ZrNbTi<sub>6</sub>Si<sub>8</sub> [P2/m], neutral Si-site vacancy (next to 1 Nb, 4 Si, 5 Ti and 2 Zr), vs. pure elements, 32 atoms/cell / DFT (PBEsol) / formation enthalpy 2.07 eV
CsScCdBr6 [P312], (11-20) surface, 10.5 Å film / DFT (PBEsol) / γ<sub>surf</sub> 0.15 J m⁻²